Computed values

We ran LDA on Al2NP [P3m1] and found that its K0 is 119 GPa.
When fcc Ir [Fm-3m] is calculated with MEAM (force field), the K0 is 372 GPa. In the lab, it shows a bulk modulus of 341 GPa (fcc, 300 K, neon pressure medium, to 70 GPa, XRD compression).
When SnS [P6_3/mmc] is calculated with r2SCAN+rVV10, the K0 is 53 GPa. Experimentally, SnS (alpha) has a bulk modulus of 36.6 GPa.
We ran PBE on B1 TaC and found that its K0 is 326 GPa. As measured, it has a bulk modulus of 330 GPa (298 K, isothermal).
When SnCdS2 [P4/mmm] is calculated with r2SCAN+rVV10, the K0 is 71 GPa.
We ran PBEsol on ordered GaP0.5Sb0.5 [P-4m2] (at the lattice parameters of Ga2AsSb) and found that its K0 is 48 GPa.
We ran Stillinger-Weber (force field) on Hg5SSe3Te [Imm2] and found that its K0 is 51 GPa.
When antifluorite Rh2P is calculated with r2SCAN, the K0 is 245 GPa.
We ran PET-OMat-S (machine-learned potential) on TiWRu2 [P4/mmm] and found that its K0 is 250 GPa.
We ran PET-OMAD-S (machine-learned potential) on Zr4NbN5 [R-3m] and found that its K0 is 253 GPa.
When ordered Sn0.5Ge0.5 [P6_3mc] is calculated with r2SCAN, the K0 is 56 GPa.
When Al2TaNbO8 [Cm] is calculated with MACE-MPA-0+D3(BJ) (machine-learned potential), the K0 is 173 GPa.
When HfSn3S8 [C2/m] is calculated with MACE-MPA-0+D3(BJ) (machine-learned potential), the K0 is 45 GPa.
When SrHfI2 [P-3m1] is calculated with SevenNet-l3i5 (machine-learned potential), the K0 is 46 GPa.
We ran PET-OMAD-S (machine-learned potential) on TaNbCN [Cm] and found that its K0 is 286 GPa.
When CoAg2 [P-3m1] is calculated with EAM (force field) (remark: not the ground state), the K0 is 132 GPa.
We ran PBE on ScAl2 [Fd-3m] (at the lattice parameters of YAl2) and found that its K0 is 54 GPa.
We ran PET-MAD-S 1.6+D3(BJ) (machine-learned potential) on ordered AlTe0.5Se0.5 [R3m] and found that its K0 is 26 GPa.
We ran PET-MAD-S 1.6 (machine-learned potential) on MgCu3S2Se2 [P3m1] and found that its K0 is 74 GPa.
When InC [Fm-3m] (on the lattice of InN) is calculated with PBEsol, the K0 is 202 GPa.
We ran PET-MAD-S 1.6 (machine-learned potential) on Ir2PtPdSi4 [Pm] and found that its K0 is 180 GPa.
We ran Buckingham (force field) on fluorite TiO2 [Fm-3m] and found that its K0 is 269 GPa. As measured, TiO2 (rutile, P42/mnm) has a bulk modulus of 224 GPa.
We ran SevenNet-0 (machine-learned potential) on Hf3Ge3N8 [R3] and found that its K0 is 157 GPa.
We ran EAM (force field) on FeCoPt2 [I-4m2] and found that its K0 is 230 GPa.